Calculated properties

According to r2SCAN meta-GGA, Pd6Au5Ge (Immm) has a theoretical density of 14.63 g cm⁻³, an energy above the convex hull of competing phases of -1 meV atom⁻¹, a cohesive energy (E_coh) of 4.02 eV atom⁻¹ and a Fermi-level density of states of 0.25 per eV per atom.
According to r2SCAN meta-GGA, HfSn2 (P6222) has a theoretical density of 10.35 g cm⁻³, an energy above the convex hull of competing phases of -2 meV atom⁻¹, a cohesive energy (E_coh) of 4.55 eV atom⁻¹ and a Fermi-level density of states of 0.40 per eV per atom.
According to r2SCAN meta-GGA, the thorium iron germanide ThFe2Ge2 (I4/mmm) has a theoretical density of 9.21 g cm⁻³, an energy above the convex hull of competing phases of -7 meV atom⁻¹, a cohesive energy (E_coh) of 5.03 eV atom⁻¹ and a Fermi-level density of states of 0.36 per eV per atom.
At the r2SCAN meta-GGA level, antifluorite magnesium stannide (Fm-3m) shows a theoretical density of 3.60 g cm⁻³, an energy above the convex hull of competing phases of -65 meV atom⁻¹ and a cohesive energy (E_coh) of 2.49 eV atom⁻¹. As measured, it has a density of 3.66 g/cm³ (300 K).
According to HSE06 hybrid DFT, CsPt4O8 (R-3m) has a theoretical density of 7.18 g cm⁻³ and an energy above the convex hull of competing phases of 41 meV atom⁻¹.
According to r2SCAN meta-GGA, CaB2C6 (Cmmm) has a theoretical density of 2.15 g cm⁻³, an energy above the convex hull of competing phases of 26 meV atom⁻¹, a cohesive energy (E_coh) of 6.91 eV atom⁻¹ and a Fermi-level density of states of 0.00 per eV per atom.
At the r2SCAN meta-GGA level, Sc5Cu2In4 intermetallic (Pbam) shows a theoretical density of 6.05 g cm⁻³, an energy above the convex hull of competing phases of -1 meV atom⁻¹, a cohesive energy (E_coh) of 3.91 eV atom⁻¹ and a Fermi-level density of states of 0.59 per eV per atom.
According to r2SCAN+rVV10, SbTeSe (C2/m) has a theoretical density of 5.96 g cm⁻³, an energy above the convex hull of competing phases of 48 meV atom⁻¹, a cohesive energy (E_coh) of 2.82 eV atom⁻¹ and a Fermi-level density of states of 0.019 per eV per atom.